Computed values

CdI2-type SiS2, +2.25% uniaxial strain along [11-20]
functional: DFT (LDA)
calculated band gap: 0.9 eV

AlGa2AsTe3 in Cm
functional: DFT (LDA)
remark: doubtful: the gap is so narrow that the bands may be crossed or inverted
calculated band gap: 0.0 eV

Au2In2B in Immm
functional: hybrid DFT (HSE06)
calculated band gap: 0.0 eV

Sc2YLaGe2O10 in C2
functional: rVV10
calculated band gap: 3.7 eV

LuScGe2O7 in C2, on the lattice of LaScGe2O7
functional: SCAN
calculated band gap: 4.2 eV

BaYIn2 in P4/mmm
functional: hybrid DFT (HSE06)
calculated band gap: 0.0 eV

AgRbBr2 in R-3m
functional: DFT (PBEsol)
calculated band gap: 2.0 eV

B3NP2 in Imm2, -3% uniaxial strain along [010]
functional: PBEsol0
calculated band gap: 2.3 eV

AuAlS2 in Pccm
functional: HSE06+D3
calculated band gap: 2.4 eV

HgLiSeI in R3m
functional: GW (G₀W₀@PBE)
calculated band gap: 0.7 eV

Nb7Ta in I4/mmm
functional: OFR2
calculated band gap: 0.0 eV

AgMg2GaO4 in I-42m
functional: DFT (r2SCAN)
calculated band gap: 1.4 eV

Cs2MgH4 in I4/mmm
functional: DFT (PBEsol)
calculated band gap: 2.9 eV

ZnAg2GeTe4 in I-4
functional: hybrid DFT (HSE06)
calculated band gap: 0.9 eV

Fe4Y2Si3Ge in Amm2, +1.2% biaxial strain in the (001) plane
functional: HISS+SOC
calculated band gap: 0.0 eV

Sr2HfSnO6 in C2/m
functional: hybrid DFT (HSE06)
calculated band gap: 5.9 eV

Ta2Ti2Ir3Rh in Fmmm
functional: DFT (PBEsol)
calculated band gap: 0.0 eV

alpha-GeTe, +1% uniaxial strain along [1-100], other dimensions held
functional: WC
remark: doubtful: the k-points may have missed a band edge, or a crossing of bands
calculated band gap: 0.4 eV
expt.: unstrained GeTe (R3m): optical gap 0.5 eV

InLaSe3 in P21/m
functional: DD-RSH-CAM
calculated band gap: 1.7 eV

Au3TaSSe3 in R3m, on the lattice of Ag3TaSSe3
functional: DFT (LDA)
remark: doubtful: the gap is so narrow that the bands may be crossed or inverted
calculated band gap: 0.1 eV

AlInAg2Zn2Zr2 in P-4m2
functional: HSE12s+SOC
calculated band gap: 0.0 eV

In2ScYN4 in R3m
functional: hybrid DFT (HSE06)
calculated band gap: 2.2 eV

TiLiNO in Pmmn
functional: GW (G₀W₀@HSE06)
calculated band gap: 2.5 eV

Zr4Se3S5 in Cm, on the lattice of Nb4Se3S5
functional: vdW-DF2
calculated band gap: 0.0 eV

ordered Ga0.6Al0.4P in Imm2, on the lattice of Ga3Al2As5
functional: hybrid DFT (HSE06)
calculated band gap: 2.3 eV

AgBa2O2F in R-3m
functional: hybrid DFT (HSE06)
calculated band gap: 4.1 eV

In2AsN in P4/mmm, at 6 GPa
functional: DFT (r2SCAN)
calculated band gap: 0.0 eV

Mo2C in P-3m1, on the lattice of Ta2C
functional: DFT (PBEsol)
calculated band gap: 0.0 eV
expt.: unstrained Mo2C (phase not stated): band gap 0 eV (a metal, no gap)

CdZn3SSe2Te in Cm
functional: evGW@r2SCAN
calculated band gap: 2.3 eV

Pb3SiGe4 in Amm2
functional: vdW-DF-cx
calculated band gap: 0.0 eV

AlGa5P2As4 in R3, +3.6% uniaxial strain along [1-100], other dimensions held
functional: DD-r2SCANH
calculated band gap: 1.4 eV

Ag2HgGeS2Te2 in C2, -1.5% uniaxial strain along [010]
functional: hybrid DFT (HSE06)
calculated band gap: 0.8 eV